an estimate of Eu²⁺'s light (r2SCAN+U ΔSCF and a learned potential's force constants) gives Sr3(BO3)As (P63/mmc) an estimated energy difference between the Eu(II) absorption and emission maxima of 0.22 eV and an estimated FWHM of the Eu²⁺ emission band at 300 K of 196 meV.
an estimate of Eu²⁺'s light (r2SCAN+U ΔSCF and a learned potential's force constants) predicts that Ca3AlN3 (P21/c) has an estimated energy difference between the Eu(II) absorption and emission maxima of 0.41 eV and an estimated FWHM of the Eu²⁺ emission band at 300 K of 268 meV.